compound  symmetry  method  formation enthalpy [eV/atom]
Pd2Se3S  P2_1  rev-vdW-DF2  -0.28